Calculated properties

## Pb₂NpS₄ in Pbam
r2SCAN+rVV10 results
6s-projected electron count per Pb site in the occupied bands: 1.9
occupied Pb 6s band center relative to the valence band maximum: -7.15 eV
6p-projected electron count per Pb site in the occupied bands: 1.5
6d-projected electron count per Np site in the occupied bands: 2.2
5f-projected electron count per Np site in the occupied bands: 3.9
occupied Np 5f band center relative to the valence band maximum: -1.09 eV

## Pd₆PtAu₅ in Cmmm
r2SCAN meta-GGA results
4d-projected electron count per Pd site in the occupied bands: 9.4
mean energy of the filled palladium 4d states measured from the Fermi level: -2.14 eV
5d-projected electron count per Pt site in the occupied bands: 9.1
mean energy of the filled platinum 5d states measured from the Fermi level: -2.54 eV
5d-projected electron count per Au site in the occupied bands: 9.7
mean energy of the filled gold 5d states measured from the Fermi level: -3.99 eV